Q: What does r2SCAN give for tantalum pentoxide (space group Pmmn, orthorhombic)?
A: The ΔEf is -3.1 eV/atom.
When Ta2O5 (phase not stated) is measured, the formation enthalpy is -488.8 kcal/mol (298 K, combustion calorimetry).

Task: estimate the PBE result for LaYO3 (space group P-3m1).
Answer: ΔEf -3.5 eV/atom

Task: estimate the PBEsol result for CdZnS₂ (cadmium zinc sulfide) (space group P4̄m2, tetragonal).
Answer: ΔEf -0.7 eV/atom

Task: estimate the LDA result for Cu2HgSiTe4 (space group Aem2).
Answer: ΔEf -0.1 eV/atom